Calculated properties

1. perovskite SrZrO3 with 1 Mg for Zr and 1 W for Zr in 8 formula units, lowest arrangement found, stress-free, space group P-1, pseudocubic axes a ≤ b ≤ c: PBEsol (remark: the same calculation in r2SCAN+rVV10 missed its lab check; its force constants are noisier than usual) soft-mode frequency along a 84 cm-1, soft-mode frequency along b 76 cm-1, soft-mode frequency along c 132 cm-1, soft-mode share of the ionic permittivity along a 0.17, soft-mode share of the ionic permittivity along b 0.15, soft-mode share of the ionic permittivity along c 0.16
2. BaTiO₃-based perovskite alloy with 3 La on the Ba sublattice and 3 Al on the Ti sublattice per 8 formula units, one fully relaxed SQS supercell, Cm symmetry, apc ≤ bpc ≤ cpc: LDA (remark: the same calculation in r2SCAN+rVV10 missed its lab check; the cell is polar, so this may be a frozen ferroelectric's response) soft-mode frequency along a 158 cm-1, soft-mode frequency along b 65 cm-1, soft-mode frequency along c 65 cm-1, soft-mode share of the ionic permittivity along a 0.42, soft-mode share of the ionic permittivity along b 0.14, soft-mode share of the ionic permittivity along c 0.14